Computed values

According to DFT-PBEsol, WRh₅ (space group P6̄2m) has a B0 of 311 GPa.
At the DFT-PBEsol level, NbRu₅Al₄ (space group P4/mmm) shows a B0 of 224 GPa.
According to DFT (r2SCAN), Cs₂K₂ZnBi₂ (space group R3̄m) has a B0 of 11 GPa.
At the PET-OMat-S (machine-learned potential) level, KNa₂P (space group Pmmn) shows a B0 of 16 GPa.
At the DFT (r2SCAN) level, TaNbMo₁₀ (space group C2/m) shows a B0 of 260 GPa.
At the PET-MAD-S 1.6+D3(BJ) (machine-learned potential) level, Cu₃AgCd₂Ge₂Te₈ (space group C2) shows a B0 of 50 GPa.
According to DFT-PBEsol, La₂Os₄GaCu₃C₂ (space group I4mm) has a B0 of 193 GPa.
At the DFT (r2SCAN) level, BaSrNiPtPb₆ (space group Amm2) shows a B0 of 54 GPa.
According to MACE-MPA-0 (machine-learned potential), La₃Co₂Ga₃ (space group C2/m) has a B0 of 64 GPa.
According to PET-OMAD-S (machine-learned potential), RuRhZnSn (space group F4̄3m) has a B0 of 187 GPa.
At the DFT-PBEsol level, LaY4P5 (space group Immm) shows a B0 of 88 GPa.
At the MACE-MPA-0 (machine-learned potential) level, Au₂Rh₂Ge₂Se₇S (space group Cm) shows a B0 of 75 GPa.
At the DFT (r2SCAN) level, Li₂CdSiTe₃Se (space group Cm) shows a B0 of 31 GPa.
At the SevenNet-0 (machine-learned potential) level, NbCoPb (space group F4̄3m) shows a B0 of 146 GPa.
At the DFT (r2SCAN) level, GdNi₄Si (space group Cmmm) shows a B0 of 166 GPa.
According to DFT (r2SCAN), LaRhGa4SiGe (space group P4mm) has a B0 of 97 GPa.
According to PET-OMAD-S (machine-learned potential), Ta₃Mo₃CN₅ (space group P2) has a B0 of 331 GPa.
According to PET-OMat-S (machine-learned potential), AuCoS₂ (space group R3̄m) has a B0 of 106 GPa.
At the SevenNet-0 (machine-learned potential) level, TiCo₃Ni₅ (space group Imm2) shows a B0 of 177 GPa.
According to DFT (r2SCAN), Zn₃Al₃Ga₂ (space group R3̄m) has a B0 of 74 GPa.
At the DFT-PBEsol level, CaMgAuIn (space group Cmc21) shows a B0 of 58 GPa.
At the hybrid DFT (HSE06) level, CrCoPt₂ (space group P4/mmm) (remark: doubtful) shows a B0 of 150 GPa.
At the DFT (r2SCAN) level, Zr₃Te₂Se (space group Cmcm) shows a B0 of 101 GPa.
At the EAM (force field) level, Fe₆CoNi₅Pt₂ (space group Amm2) shows a B0 of 173 GPa.